the aqueous equilibrium [Rh(H2O)6]³⁺ + CH2N5⁻ ⇌ [Rh(CH3N5)(OH)(H2O)4]²⁺ + H2O, ligand, in any protonation state: 5-aminotetrazolate by DLPNO-CCSD(T)/CBS//B3LYP-D4 plus ωB97M-V/SMD solvation with no outer waters (remark: the same calculation in ωB97M-V/SMD missed its lab check; the method's mean absolute error on like measurements is 9.5 log units) => log stability constant (log₁₀ K) at 25 °C 22.3
the aqueous equilibrium [Ce(H2O)8]³⁺ + NO2⁻ ⇌ [Ce(NO2)(H2O)7]²⁺ + H2O, ligand, in any protonation state: nitrite by PBE0-D3(BJ)/SMD//B3LYP-D4 with 12 explicit outer waters (remark: the same calculation in ωB97M-V/SMD missed its lab check; the method's mean absolute error on like measurements is 3.3 log units) => log stability constant (log₁₀ K) at 25 °C 3.7
ligand substitution [Cd(H₃SiO₄)(H₂O)₅]⁺ + H₃SiO₄⁻ → [Cd(H₃SiO₄)₂(H₂O)₄] + H₂O in aqueous solution, ligand, in any protonation state: silicate by ωB97M-V/SMD//B3LYP-D4 with no outer waters (remark: this method missed its lab check; the method's mean absolute error on like measurements is 9.3 log units) => log stability constant (log₁₀ K) at 25 °C 8.1, ΔrG° at 25 °C -46.0 kJ mol⁻¹
formation of [FeBr(H₂O)₅]⁺ from [Fe(H₂O)₆]²⁺ and Br⁻ in water with loss of H₂O by ωB97M-V/SMD//B3LYP-D4 with 12 explicit outer waters (remark: this method missed its lab check; the method's mean absolute error on like measurements is 2.5 log units) => log stability constant (log₁₀ K) at 25 °C 0.3, ΔrG° at 25 °C -1.9 kJ mol⁻¹
the aqueous equilibrium [Pd(C2H8N2)(H2O)2]²⁺ + C2H8N2 ⇌ [Pd(C2H8N2)2]²⁺ + 2 H2O, ligand, in any protonation state: ethylenediamine by r²SCAN-D4/SMD//B3LYP-D4 with 12 explicit outer waters (remark: the same calculation in ωB97M-V/SMD missed its lab check; the method's mean absolute error on like measurements is 2.9 log units; a structure keeps a stray imaginary mode) => log stability constant (log₁₀ K) at 25 °C 17.9
solution equilibrium [La(SO₄)(H₂O)₈]^+ + SO₄^2- <=> [La(SO₄)₂(H₂O)₇]^- + H₂O (water as solvent), ligand, in any protonation state: sulfate by LC-ωPBE-D3(BJ)/SMD//B3LYP-D4 with no outer waters (remark: the same calculation in ωB97M-V/SMD missed its lab check; the method's mean absolute error on like measurements is 10.4 log units) => log stability constant (log₁₀ K) at 25 °C 7.0
[Al(H₂O)₆]^3+ + C₆H₁₅NO₃ <=> [Al(C₆H₁₅NO₃)(H₂O)₅]^3+ + H₂O (aqueous), ligand, in any protonation state: triethanolamine by r²SCAN-D4/SMD//B3LYP-D4 with 12 explicit outer waters (remark: the same calculation in ωB97M-V/SMD missed its lab check; the method's mean absolute error on like measurements is 2.9 log units) => log stability constant (log₁₀ K) at 25 °C 7.6
ligand substitution in water (C₂H₆O₇P₂²⁻ + [Ti(H₂O)₆]³⁺ ⇌ [Ti(C₂H₆O₇P₂)(H₂O)₄]⁺ + 2 H₂O), ligand, in any protonation state: 1-hydroxyethane-1,1-diphosphonate by LC-ωPBE-D3(BJ)/SMD//B3LYP-D4 with no outer waters (remark: the same calculation in ωB97M-V/SMD missed its lab check; the method's mean absolute error on like measurements is 10.4 log units) => log stability constant (log₁₀ K) at 25 °C 25.2
[Ce(H₂O)₈]^3+ + CH₄N₂O <=> [Ce(CH₄N₂O)(H₂O)₇]^3+ + H₂O (aqueous), ligand, in any protonation state: urea by ωB97M-V/C-PCM//B3LYP-D4 with no outer waters (remark: the same calculation in ωB97M-V/SMD missed its lab check) => log stability constant (log₁₀ K) at 25 °C 2.9